According to PW6B95-D3(BJ)//ωB97X-D3(BJ), the gas-phase abstraction reaction of H atoms with CoH(PF3)4 to give Co(PF3)4 and H2 (remark: the same calculation in ωB97M-V missed its lab check on transition metals' reaction enthalpies) has a ΔH of reaction at 298 K of -159.3 kJ/mol. At the HSE06 on r2SCAN geometries level, P-4m2 InAlP2 doped with 1.4×10^21 cm^-3 Se on P sites (6.25% substitution) (ordered alloy phase, periodic dopants in the neutral charge state, undoped r2SCAN lattice vectors, spin-orbit effects omitted) (remark: this method missed its lab check) shows a computed carrier-induced bandgap shift at matched electron density (undoped host, uniform neutralising background) of -0.070 eV. According to rev-vdW-DF2, the surface reaction CH3CH(CH3)CH3* → CH3CH(CH2)CH3* + H* over η2-CuAl(001) (Al/Cu termination, b < c < a setting) (remark: not checked against measurements) has a reaction energy relative to isolated adsorbed species, without coadsorbate interactions of -0.01 eV. According to HSE06-D3//r2SCAN+rVV10, atomic N adsorbed on diamond(111), with one H on each top C atom (coverage 1.14 per nm², reacted: NH (with H from the surface, on C)) (remark: not checked against measurements; other products may be lower) has a reactive adsorption energy from the gas (negative if exothermic) of -2.84 eV. At the LAK on r2SCAN geometries level, an O atom (bonded to 3 Ga; 2.89 Å from the defect) at an O vacancy holding one H (charge +1; as H on metal; the missing O was bonded to 1 In and 2 Ga; nearest metals Ga at 2.1 Å, In at 2.5 Å, Ga at 2.6 Å, Ga at 3.2 Å and Ga at 3.4 Å) in amorphous 1:4:1 indium-gallium-zinc oxide (remark: such values missed their lab check; a learned potential made the glass) shows a C_Q(¹⁷O) of 4.59 MHz. According to HSE06, Al on W's site beside a vacancy of S in free-standing monolayer 2H-WS2 (remark: not checked against measurements) has a formation energy when neutral (from fcc Al, bcc W and α-S) of 5.11 eV. According to PBEsol, the band of the symmetric Ge-Si stretch of Si bonded to two Ge (one mode per cell) at the reacting site after the step SiH2* → Si* + H2(g) (bridging the two atoms of one dimer (Ge and Ge)) on Si(001)-(2×1) with its outermost layer of Ge, otherwise H-terminated (slab model with a cell area of 2.4 nm²) (remark: the product may have lower forms) has a mean length of the bonds involved in the stretch of 2.342 Å. At the PBEsol level, a single cobalt atom on the (0001) face of rhenium (remark: the same calculation in r2SCAN+rVV10 missed its lab check on barriers) shows an Ed (hopping, easiest direction) of 0.346 eV. At the harmonic transition-state theory on r2SCAN+rVV10//rev-vdW-DF2 level, the elementary step cyclo[CCH2CHCHCCH2CHCH]* + O* -> cyclo[CCH2CHCHCCHCHCH]* + OH* on the Rh(100) surface (remark: the same calculation in rev-vdW-DF2 missed its lab check on barriers; a lower path, on which other bonds change too, may exist) shows a log10 of the forward rate coefficient in s⁻¹ per surface site at 200 °C, for unit coverages of the reactants of 2.0, a log10 of the forward rate coefficient in s⁻¹ per surface site at 300 °C, for unit coverages of the reactants of 3.9, a log10 of the forward rate coefficient in s⁻¹ per surface site at 400 °C, for unit coverages of the reactants of 5.2 and a log10 of the backward rate constant in site⁻¹ s⁻¹ at 300 °C and unit coverages of 2.6. According to r2SCAN, substitutional Fe on the B site in cubic BN (F-43m) (total magnetic moment 4 μB for q = +1 and 5 μB for q = 0, metastable configuration at q = +1) (remark: a lower electronic state was found; such barriers missed their lab check, and real ones can be far lower) has a Marcus barrier for hole capture in charge state 0 of 0.00 eV. At the TASK on r2SCAN geometries level, Si3Ge (P-4m2) doped with aluminum to 1.9×10²⁰ cm⁻³ (0.521% of the silicon sites) (chemically ordered alloy, supercell of neutral dopants, mm2 dopant site with 2 Si and 2 Ge nearest neighbors, lattice constants from undoped r2SCAN, SOC not included) (remark: the same calculation in HSE06 missed its lab check; another form is close in energy, and other methods may prefer it) shows a m*_opt (holes) of 0.293 m_e and an unscreened plasma frequency of 0.941 eV. According to rev-vdW-DF2, the SiH4* → SiH3* + H* step on Ni-terminated δ-Ni2Si(100), indexed with b < a < c, at an Si precoverage of 13.4 nm⁻² (periodic surface cell of 1.05 square nanometres) (remark: not checked against measurements; the surface itself rearranges) has a reaction energy relative to isolated adsorbed species, without coadsorbate interactions of -1.28 eV.